DFT results

We ran r2SCAN+SOC on YNi4Ag [F-43m] and found that its spin magnetisation is 0.19 T.
When RbMo(SO4)2 [P-3] is calculated with r2SCAN+SOC, the spin magnetisation is 0.20 T.
When Fe2Pd3Ag [P4/mmm] is calculated with r2SCAN+SOC, the spin magnetisation is 0.99 T.
When FeCo5In4 [P4/mmm] is calculated with r2SCAN+SOC, the spin magnetisation is 0.46 T.
When FeCu2 [I4/mmm] is calculated with r2SCAN+SOC, the spin magnetisation is 0.94 T.
When ordered Zr0.5Ti0.5Co2 [F-43m] is calculated with r2SCAN+SOC, the spin magnetisation is 0.60 T.
We ran r2SCAN+SOC on Fe5CoRh2 [I4/mmm] and found that its spin magnetisation is 2.19 T.
We ran r2SCAN+SOC on Co10GeB3 [Fm-3m] and found that its spin magnetisation is 0.97 T.